DFT results

* cyclo-C(CH2CH3)(O)CCHCHCH adsorbed on Ru(10-15): r²SCAN+rVV10//rev-vdW-DF2 (remark: the same calculation in rev-vdW-DF2 missed its lab check) formation energy taking CH4(g), H2O(g) and H2(g) as reference states 6.09 eV